DFT results

strontium hydride fluoride (No. 129), O_F defect, sublattice concentration 1/8 / optB86b-vdW (remark: doubtful: the moment doesn't fit the electron count, so bands are partly filled on this k-mesh) / total spin moment per cell: 0.532 μ_B / highest spin moment of any atom: 0.081 μ_B
zinc titanium nitride (No. 122), V_Ti⁰ defect, calculated in a cell of 40 atoms / GGA-PBEsol / total spin moment per cell: 4 μ_B / highest spin moment of any atom: 0.522 μ_B
YCo2Ga2 (No. 129) / MACE-MPA-0 (machine-learned potential) / minimum optical phonon frequency ω_min at the Γ point (imaginary modes negative): 51.86 cm⁻¹
L12 Ni3Fe (Pm-3m), (311) surface, 6.3 Å film / GGA-PBEsol / work function Φ: 4.70 eV